Computed values

| Compound | Case | Functional | Remark | Smallest-magnitude principal value of the ⁷³Ge hyperfine tensor [MHz] | Germanium-73 hyperfine tensor eigenvalue with the middle absolute value [MHz] | Largest-magnitude principal value of the ⁷³Ge hyperfine tensor [MHz] |
|---|---|---|---|---|---|---|
| zinc-blende Si0.5Ge0.5 | Au replacing Si (AuSi), an ordered alloy, charge 0, spin 1/2, about Cs symmetry, nucleus: Ge with 3 Si at 2.35 to 2.43 Å and 1 Au at 2.47 Å, 3.9 Å from the atom with the most spin | hybrid DFT (HSE06) | not the lowest state that a search found; the ground state is unsure; sensitive to the k-mesh; rough, as it's sensitive to the k-mesh; the isotropic part lacks core polarization | 19.6 | 20.3 | 35.5 |
| α-Ge | S–vacancy pair (VGe–SGe), at the measured lattice, charge +1, spin 1/2, about Cs symmetry, nucleus: Ge with 4 Ge at 2.45 to 2.46 Å, 4.16 Å from the atom with the most spin | hybrid DFT (HSE06) | probably depends on the cell's size; sensitive to the k-mesh; rough, as it's sensitive to the k-mesh; the isotropic part lacks core polarization | -3.82 | -3.94 | -10.4 |
| argutite (GeO2) | N-As pair (NO–AsGe), charge +1, spin 1/2, about Cs symmetry, nucleus: Ge with 5 O at 1.86 to 1.88 Å and 1 N at 1.97 Å, 1.97 Å from the atom with the most spin | hybrid DFT (HSE06) | the isotropic part lacks core polarization | 11.1 | 11.1 | 12.3 |
| A-type La2O3 | Si-Ge pair (SiLa–GeLa), charge -1, spin 1/2, about C1 symmetry, nucleus: Ge with 2 O at 1.91 to 1.95 Å, part of the defect and with the most spin | hybrid DFT (HSE06) | this charge is never the stable one; the isotropic part lacks core polarization | -19.1 | 59.8 | 62.2 |
| wurtzite AlN | Mg-Ge pair (MgAl–GeAl), charge +1, spin 1/2, about Cs symmetry, nucleus: Ge with 4 N at 1.85 to 1.88 Å, part of the defect, 4.95 Å from the atom with the most spin | hybrid DFT (HSE06) | the isotropic part lacks core polarization | 0.15 | 0.49 | 0.51 |